Compound  Symmetry  System  Method  Remark  Result
tetragonal W₅Si₃ (pentatungsten trisilicide)  I4/mcm  Si on W's site paired with one W vacancy  DFT-PBEsol  the same calculation in r2SCAN missed its lab check on diffusion in compounds  effective energy of formation of the defect at 300 °C, stoichiometric crystal 2.55 eV
CaSi2  R-3m  interstitial Si  RPBE  not checked against measurements  effective energy of formation of the defect at 300 °C, stoichiometric crystal 2.03 eV
Ta_ad on Si-terminated Ta₂Si(211) (CuAl₂ prototype)  -  lowest-energy surface reconstruction found within the (1×1) cell  RPBE  not checked against measurements; this form of the face wouldn't be stable in equilibrium  E_f,eff (300 °C, stoichiometric bulk reference) 0.75 eV
V_Al on Al-terminated C2/m Al₈Mo₃(201)  -  ideal cut, cell with β = 101°  DFT-PBEsol  not checked against measurements; its lowest form is 2 × Al vacancy plus Al adatom; another, rearranged cut of this plane is lower; this ideal face wouldn't be stable in equilibrium  E_f,eff (300 °C, stoichiometric bulk reference) -0.22 eV
single V adatom on the Si-terminated (10-10) surface of C40-VSi₂  -  lowest-energy surface reconstruction found within the (1×1) cell  RPBE  not checked against measurements; its lowest form is Si vacancy plus Si adatom plus V adatom; uses lower magnetic states in which it wasn't relaxed; this form of the face wouldn't be stable in equilibrium  E_f,eff (300 °C, stoichiometric bulk reference) 0.89 eV
monoclinic AlAu  P2₁/m  Va_{Al}, unit cell angle β = 92°  DFT-PBEsol  the same calculation in r2SCAN missed its lab check on diffusion in compounds  effective energy of formation of the defect at 300 °C, stoichiometric crystal 0.91 eV
orthorhombic Ru₂Si  Pnma  Va_{Si}  RPBE  the same calculation in r2SCAN missed its lab check on diffusion in compounds; its lowest form is Ru vacancy plus Ru on Si's site  effective energy of formation of the defect at 300 °C, stoichiometric crystal 2.11 eV
the Si adatom on Si-terminated C40 TaSi2(10-11)  -  top atoms shifted to the lowest form found in the cut's own cell  DFT-r2SCAN  not checked against measurements  E_f,eff (300 °C, stoichiometric bulk reference) 0.16 eV
the Al vacancy on Al-terminated CsCl-type OsAl(111)  -  ideal cut, lowest-energy termination  RPBE  not checked against measurements; its lowest form is Os vacancy plus Os on Al's site; this ideal face wouldn't be stable in equilibrium; uses lower magnetic states in which it wasn't relaxed  E_f,eff (300 °C, stoichiometric bulk reference) -0.01 eV
Al adatom on the Al-terminated (111) surface of CsCl-type RhAl  -  bulk-truncated surface, most stable termination  DFT-PBEsol  not checked against measurements; this ideal face wouldn't be stable in equilibrium  E_f,eff (300 °C, stoichiometric bulk reference) 0.15 eV
Pt adatom on Al-terminated fluorite PtAl2(111)  -  bulk-truncated surface, most stable termination  DFT-PBEsol  not checked against measurements; a lower form of the defect may exist  E_f,eff (300 °C, stoichiometric bulk reference) 1.25 eV
Hf-site vacancy at the Al/Hf-terminated surface of the CrB-type HfAl(111) slab  -  bulk-truncated surface, most stable termination  RPBE  not checked against measurements; its lowest form is Al vacancy plus Al on Hf's site  E_f,eff (300 °C, stoichiometric bulk reference) 0.75 eV